When the reaction MoOCl* → MoO* + Cl* on Si-terminated hexagonal MoSi2(10-11) is calculated with harmonic transition-state theory on RPBE//rev-vdW-DF2, the log10 of the forward rate constant in s⁻¹ (200 °C) is 3.8, the log10 of the forward rate constant in s⁻¹ (300 °C) is 5.4, the log10 of the forward rate constant in s⁻¹ (400 °C) is 6.5 and the log10 of the backward rate constant in s⁻¹ (300 °C, per site at unit coverages) is 8.2.
We ran ωB97M-V//r²SCAN+rVV10 on the reaction Al* + F* + NH3(g) → Al(NH2)* + HF(g) at a top Al atom (originally bonded to 5 F) on α-AlF3(01-12) at its fivefold site (1.92 nm² cell) (remark: not checked against measurements) and found that its reaction energy of the ligand's uptake is 0.44 eV.
When gaseous AlMe2Cl(PMe3) is calculated with PBE0-D3(BJ), the dipole moment is 6.23 D, the HOMO energy is -7.00 eV, the calculated HOMO-LUMO gap is 6.46 eV, the zero-point energy is 491.2 kJ/mol, the standard entropy at 298 K is 503 J/(mol K) and the harmonic wavenumber of the strongest infrared band is 690 cm-1.
When the reaction N(CH3)3* + O* → CH3N(CH2)CH3* + OH* on Mo(110) is calculated with harmonic transition-state theory on r²SCAN+rVV10//rev-vdW-DF2 (remark: the same calculation in rev-vdW-DF2 missed its lab check on barriers), the log10 of the forward rate constant in s⁻¹ (200 °C, per site at unit coverages) is -1.4, the log10 of the forward rate constant in s⁻¹ (300 °C, per site at unit coverages) is 1.0, the log10 of the forward rate constant in s⁻¹ (400 °C, per site at unit coverages) is 2.6 and the log10 of the backward rate constant in s⁻¹ (300 °C, per site at unit coverages) is 3.7.
We ran PBEsol on r²SCAN+rVV10 geometries on an unsupported (-111) nanosheet comprising 5 cationic layers of m-HfO2 (P21/c) (surface loading of 4 H2O for every 44 Å² of each face) (remark: the same calculation in r2SCAN+rVV10 missed its lab check) and found that its surface energy (mean of both faces, relative to the crystal and free H2O at 0 K) is -0.5 J/m2 and its energy change from the bare film (per H2O taken up, negative if favorable) is -1.154 eV.
When the point defect Ta_i in beta-Si3N4 in P63/m (charge 0, spin 1/2, about S6 symmetry, nucleus: Si with 4 N at 1.73 to 1.74 Å, 5.76 Å from the atom with the most spin, mean of 6 alike) is calculated with PBEsol on HSE06 geometries, the net spin on the atom (in its Voronoi cell) is 0.000 electrons.
We ran PBEsol on rescaled r²SCAN geometries on a free-standing 3 nm thick (101) film of tetragonal CuAl2 in I4/mcm (48-atomic-layer slab, Al-terminated on both sides, unrelaxed spacing of 0.34 Å to the subsurface Cu layer) (remark: not checked against measurements) and found that its excess energy over the bulk crystal (0 K) is 0.079 eV/atom and its excess energy per nominal surface area (0 K) is 1.32 J/m².
We ran LAK on r²SCAN geometries on InGaZnO4 (R3m) with Hf on 6.25% of the Zn sites (7.7×10²⁰ cm⁻³) (crystal with Ga and Zn in separate layers, periodic array of neutral dopants, at the undoped r2SCAN lattice, no spin-orbit coupling) (remark: the same calculation in HSE06 missed its lab check) and found that its optical effective mass along c (undoped host with as many electrons in rigid bands) is 0.604 m_e and its optical effective mass perpendicular to c (undoped host with as many electrons in rigid bands) is 0.456 m_e.
We ran PBE0-D3(BJ)//ωB97X-D3(BJ) on the gas-phase dissociative electron attachment e⁻ + Ge(OEt)4 → Ge(OEt)3 + OEt⁻ (remark: not checked against measurements) and found that its thermochemical threshold energy at 0 K is 2.19 eV.
We ran LC-ωPBE-D3(BJ)/SMD//B3LYP-D4 with no outer waters on the aqueous equilibrium [In(H2O)6]³⁺ + C3H6NO3⁻ ⇌ [In(C3H6NO3)(H2O)4]²⁺ + 2 H2O (ligand, in any protonation state: L-serinate) (remark: the same calculation in ωB97M-V/SMD missed its lab check; the method's mean absolute error on like measurements is 8.8 log units) and found that its log10 of the binding constant at 25 °C is 20.2.
We ran r²SCAN ΔSCF on r²SCAN+rVV10 geometries on a surface Al atom (bonded to 6 Ru and 3 Al, and to 2 C and Cr of the adsorbate; 0.1 Å below the adsorbate-free surface's top heavy atom) beside reacted Cr(CO)6 (split into C5CrO5 (on Al and Ru) and CO (on Al and Ru)) on clean RuAl(110) (adsorption density 1.00 nm⁻²) (remark: its lab check passed, but had no case like this; other products may be lower) and found that its core-level Al 2p3/2 binding-energy shift (relative to the substrate's own line) is 0.68 eV, its initial-state part of the Al 2p3/2 shift (relative to the substrate's own line) is 0.69 eV and its final-state (screening) part of the Al 2p3/2 shift (relative to the substrate's own line) is -0.01 eV.
We ran r²SCAN+rVV10 on the reaction HF(g) → F(surface) + 1/2 H2(g) on GaN(10-10) surface carrying 6.1 adsorbed fluorine atoms per nm², with no adsorbates beforehand (0.99 nm^2 surface supercell) (remark: not checked against measurements; a rebuilt layer, which a real surface needn't reach) and found that its mean reaction energy (from zero up to this coverage) is -0.52 eV.
We ran r²SCAN with semicore states on an In atom (bonded to 6 O at 2.13 to 2.26 Å) in non-crystalline In–Ga–Zn oxide with [In]:[Ga]:[Zn] = 3:2:1 (pristine structure from quench run 2) (remark: such values missed their lab check, which had only other elements; a learned potential made the glass) and found that its quadrupole coupling C_Q of ¹¹⁵In is -78 MHz.
When the gas-phase reaction Si(CH3)3(N(CH3)2) + cyclo[OSiH2OSiH2OSiH2] → Si(CH3)3(OSiH2OSiH2OSiH2N(CH3)2) (second reactant: a molecular model of a siloxane ring of three Si; surface modeled: silica) is calculated with transition-state theory with Eckart tunneling on PBE0-D3(BJ)//ωB97X-D3(BJ) (remark: not checked against measurements), the log10 of the rate constant in cm³ molecule⁻¹ s⁻¹ (100 °C, high-pressure limit) is -30.0, the log10 of the rate constant in cm³ molecule⁻¹ s⁻¹ (200 °C, high-pressure limit) is -27.1, the log10 of the rate constant in cm³ molecule⁻¹ s⁻¹ (300 °C, high-pressure limit) is -25.3 and the log10 of the rate constant in cm³ molecule⁻¹ s⁻¹ (400 °C, high-pressure limit) is -23.9.
When O3 adsorbed on Ni(111) is calculated with rev-vdW-DF2 (remark: this method missed its lab check on binding energies; a stray imaginary mode, so a lower structure may lie near; some starts fell apart, so it may be short-lived), the harmonic free energy of adsorption at 10 Pa (200 °C) is -1.76 eV, the harmonic free energy of adsorption at 10 Pa (300 °C) is -1.52 eV and the harmonic free energy of adsorption at 10 Pa (400 °C) is -1.28 eV.
When the etch step *TaCl3 + *Cl → TaCl4(g) (the Ta is an adatom, and takes Cl from the terrace) on Ta(110) with 4.9×10¹⁴ Cl/cm² on its terrace (1.23 nm^2 surface supercell) is calculated with RPBE//r²SCAN+rVV10 (remark: not checked against measurements; the product is barely a minimum), the reaction energy (to the adsorbed products, before desorption) is 0.43 eV.
When gaseous CHF2CF2 (name: 1,1,2,2-tetrafluoroethyl radical) is calculated with ωB97M-V//ωB97X-D3(BJ) (remark: not checked against measurements), the vertical ionization energy is 10.14 eV, the vertical electron affinity is 0.54 eV and the anion vertical detachment energy is 2.64 eV.
When an In atom (bonded to 5 O; 2.92 Å from the defect) at interstitial H (charge +1; as a hydroxyl; nearest metals Zn at 2.5 Å, Zn at 2.5 Å, In at 2.7 Å, In at 2.9 Å and Zn at 3.1 Å) in amorphous indium-zinc oxide (1:2 In:Zn) is calculated with r2SCAN meta-GGA (remark: not checked against measurements; a learned potential made the glass; includes a lasting rearrangement of the glass; without the cell's charged background, about 0.2 eV higher per unit of positive charge; with the core hole its sign may differ), the initial-state In 1s binding-energy shift (relative to its element's mean in the defect-free film) is -0.13 eV and the initial-state In 1s binding-energy shift (relative to the same atom without the defect) is 0.05 eV.
We ran CCSD(T)//ωB97X-D3(BJ) on the electron-induced breakup of a free CHF2CF2CH2F molecule into structurally rearranged CHF2CF2CH2⁺, a neutral fluorine atom and 2 outgoing electrons (parent molecule: 1,1,2,2,3-pentafluoropropane) and found that its thermochemical threshold energy at 0 K is 12.66 eV.
We ran r2SCAN meta-GGA on a V_O-V_O pair in zircon-type ZrSiO4 (ground-state configuration in each charge state) (remark: not checked against measurements) and found that its relaxation volume (charge +4, Fermi level at the valence band top) is 5.4 Å³, its relaxation volume (charge +4, Fermi level at the conduction band bottom) is 23.1 Å³, its slope of the formation energy with tensile biaxial strain in the (001) plane (charge +4, Fermi level at the valence band top) is -118 meV/% and its slope of the formation energy with tensile strain under uniaxial stress along [100] (charge +4, Fermi level at the valence band top) is -56 meV/%.
We ran B2GP-PLYP-D3(BJ)//ωB97X-D3(BJ) on the Cl⁻ + BCl(OH)⁺ ion-pair channel of gas-phase BCl2(OH) under electron impact (remark: not checked against measurements) and found that its thermochemical threshold energy at 0 K is 8.58 eV.
We ran r²SCAN-D4//ωB97X-D3(BJ) on the gas-phase dissociative electron attachment e⁻ + tBuNHNH2 → (CH3)2CNHNH2⁻ (as loosely held pieces) + CH3 (parent molecule: tert-butylhydrazine) (remark: not checked against measurements) and found that its thermochemical threshold energy at 0 K is 1.67 eV.
When hydrogen interstitial in a-In2O3 (q = -1, hydroxyl site: O coordinated by In (2.13 Å), In (2.29 Å), In (2.36 Å), next O 1.66 Å away from H) is calculated with r2SCAN meta-GGA (remark: a learned potential made the glass; this method's wavenumbers just missed their lab check), the harmonic O-H stretch wavenumber is 3082 cm-1, the O-H bond length is 0.997 Å and the Bader charge of H is 0.62 e.
We ran HISS on a regular In-O bond near the interface of amorphous HfO2 on amorphous In3GaZn2O8 (2.3 Å into the amorphous In3GaZn2O8 from interface 1, total charge 0, reaction: among the atoms of In-O + HF, a step that breaks O-H and forms O-H) (remark: one path at one site in one model; a more direct path may be much lower; not checked against measurements) and found that its forward barrier is 1.60 eV and its reverse barrier is 1.13 eV.
When *CH3CHNCH3 → *CH3CNCH3 + *H on the Ni/Si-terminated NiSi(111) facet is calculated with harmonic transition-state theory on RPBE//rev-vdW-DF2, the log10 of the forward rate constant in s⁻¹ (200 °C) is 8.7, the log10 of the forward rate constant in s⁻¹ (300 °C) is 9.6, the log10 of the forward rate constant in s⁻¹ (400 °C) is 10.2, the log10 of the backward rate constant in s⁻¹ (300 °C, per site at unit coverages) is 5.8 and the log10 of the reaction probability per collision from the gas (300 °C) is -0.5.
When AlMe2Cl adsorbed on α-cristobalite SiO2(101) with 4.9 F per nm² (molecular adsorption, coverage 0.61 nm⁻²) is calculated with ωB97M-V//r²SCAN+rVV10 (remark: not checked against measurements), the adsorption energy (against half a free [AlMe2Cl]2 molecule) is 0.04 eV.
When the reaction 13 CoSi2(s) + Co(acac)2(g) → 14 CoSi(s) + 2 SiO2(s) + 10 SiC(s) + 7 H2(g) (acac: acetylacetonate) is calculated with rev-vdW-DF2 (remark: this method missed its lab check, putting depositions too far uphill), the electronic reaction energy is -13.30 eV, the reaction free energy with each gas at 1 bar (200 °C) is -16.89 eV, the reaction free energy with each gas at 1 bar (300 °C) is -17.33 eV and the reaction free energy with each gas at 1 bar (400 °C) is -17.77 eV.
We ran detailed balance with unit sticking on rev-vdW-DF2 on SiCl3F adspecies on the Si termination of TaSi2(10-12) (remark: this method missed its lab check on binding energies) and found that its log10 of the desorption rate constant in s⁻¹ (200 °C) is 12.5, its log10 of the desorption rate constant in s⁻¹ (300 °C) is 13.0 and its log10 of the desorption rate constant in s⁻¹ (400 °C) is 13.4.
We ran HSE06 hybrid DFT on the Σ3 (111)[1-10] symmetric tilt grain boundary in diamond-cubic Ge (remark: not checked against measurements; may not be converged) and found that its work of separation is 2.57 J/m².
When the intermediate in the aqueous oxidation of the Ge-Si bond of Ge(SiH3)(OH)2-SiH3 (a cluster model of SiGe) by H2O2 (4 further explicit waters, etchant at 1 mol/L, multistep oxidation; at this point: with the bond whole) is calculated with ωB97M-V/SMD//B3LYP-D4, the Ge-Si Wiberg bond order (bond to the leaving group) is 0.86, the intrinsic atomic orbital charge on the central Ge is 0.74 e and the intrinsic atomic orbital charge on the leaving Si is 0.61 e.
When cubic GaAs in F-43m ([111] tensile deformation with full transverse and shear relaxation) is calculated with r2SCAN meta-GGA, the transverse strain (perpendicular to the load and to [1-10], at 15% tensile strain) is -1.3 % and the transverse strain (perpendicular to the load and to [1-10], at 17.5% tensile strain) is -1.3 %.
When NH2N(ads) → NH2(ads) + N(ads) on the Rh(111) surface is calculated with rev-vdW-DF2, the N-N distance in the transition state (breaking bond) is 2.00 Å, the magnitude of the transition state's imaginary frequency (rigid slab) is 407 cm-1, the net Bader charge on the adsorbate in the transition state is -0.58 e and the zero-point correction to the forward barrier is -0.07 eV.